| compound | symmetry | theory | atomic volume [A^3/atom] |
|---|---|---|---|
| Ga3 In2 Sb5 | I-4m2 | r2SCANh | 31.0 |